Q: What does r2SCAN give for ScGaAl2N4 in P4/mmm?
A: The E_f is -1.2 eV per atom.

Task: estimate the MACE-MPA-0 (machine-learned potential) result for CdZn3O4 in I-42m (remark: without LO-TO splitting).
Answer: maximum zone-center phonon frequency (no LO-TO splitting) 484 cm⁻¹

Task: estimate the SevenNet-l3i5 (machine-learned potential) result for Hf2Ta3WC6 in C2 (-1% strain applied along the [100] axis).
Answer: strain energy 1.218 meV/atom and longitudinal stress in uniaxial tension (+) or compression (−) -3.372 GPa

Q: What does LDA give for AlB3N4 in Imm2?
A: The computed minimum vertical band gap is 2.753 eV.